DFT results

compound	case	functional	remark	reaction energy per molecule (from the uncoated surface and the gas, negative if favourable) [eV]
(110) face of bare copper	ordered monolayer of the thiol C4H10S (R-SH → RS* + ½ H2, R = butyl), 5.58 molecules per square nanometre, with 1 in the computational cell	r²SCAN+rVV10 on rev-vdW-DF2 geometries	not checked against measurements; without the metal adatoms that real thiolates bind; a thicker slab binds a little more weakly	-1.98